DFT (PBEsol) run on tetragonal Al2GaZr (space group #139) finished: bulk modulus = 110 GPa